a hydrogen-like model (on r²SCAN+rVV10's band mass) predicts that a tin substitutional on aluminum (Sn(Al)) in ordered In0.5Al0.5P (I-42d) (remark: a hydrogen-like estimate) has a Sn donor level below the conduction band minimum (HSE06) of 0.04 eV and a HSE06 trap depth of the deepest defect level, relative to the nearest band edge of 0.04 eV.
the study of a defect in HSE06 (with r²SCAN's lattice and size correction) gives a tin substitutional on scandium (Sn(Sc)) in BeSc2GeS6 (P2_1/c) a Sn donor level below the conduction band minimum (HSE06) of 0.72 eV, an EA − E_VBM of the defect (HSE06) of 2.09 eV and a HSE06 trap depth of the deepest defect level, relative to the nearest band edge of 0.72 eV.